Simulation summary

Compound, Symmetry, Method, Remark, Piezoelectric stress coefficient (e14) [C/m²], Piezoelectric stress coefficient (e15) [C/m²], Piezoelectric stress coefficient (e31) [C/m²], Piezoelectric stress coefficient (e33) [C/m²]
Gd3MgAlS7, P63, r²SCAN and HSE06, signs depend on the cell's orientation, 0.02, 0.06, -0.12, -1.08